Simulation summary

ZnSiO₃ [Cm]
functional: DFT-PBEsol
lattice parameter a: 11.94 Å
unit cell dimension b: 2.812 Å
cell length c: 6.216 Å
theoretical density: 4.722 g/cm³
mean nearest-neighbor separation: 1.742 Å
angle between the a and c axes of the conventional cell: 107.5 °
measured: ZnSiO3 (amorphous): density = 3.86 g/cm³ (glass)